Calculated properties

DFT (r2SCAN) predicts that an In atom (bonded to 5 O at 2.04 to 2.21 Å) in amorphous InGaZnO4 (cooled at 3 K/ps) (defect-free, quenched sample 1) (remark: such values missed their lab check, which had only other elements; a learned potential made the glass) has a quadrupole coupling C_Q of ¹¹⁵In of -195 MHz and a field-gradient asymmetry η of 0.76.